DFT results

When an O vacancy with added F near the interface of amorphous HfO2 on amorphous InGa3Zn2O8 (5.8 Å into the amorphous HfO2 from interface 1) is calculated with r2SCAN (remark: one site in one model; a lower structure may be missing; not checked against measurements), the energy to release F to an interstitial site 4.0 Å into amorphous HfO2, Fermi level at the VBM of amorphous InGa3Zn2O8 is 0.26 eV, the F binding energy relative to interstitial F 4.0 Å into a-HfO2, positive if bound, E_F at midgap of a-InGa3Zn2O8 is 1.33 eV and the E_B, positive when bound, relative to interstitial F 4.0 Å deep in amorphous HfO2, E_F = E_CBM of amorphous InGa3Zn2O8 is 1.33 eV.